Simulation summary

zinc-blende ZnS (space group #216) by PBEsol -> unit-cell edge length a 5.355 Å, crystal density 4.215 g/cm3, average nearest-neighbour interatomic distance 2.319 Å, shortest bond length from S to its first coordination sphere 2.319 Å, maximum distance from S to its first-shell neighbors 2.319 Å; vs experiment: a = 5.42 Å (β), density = 4.102 g/cm³ (zincblende, 298 K, given as specific gravity)
Sr5Ti4CrO15 (space group Cmmm) by PBE+U -> E_form -3.36 eV per atom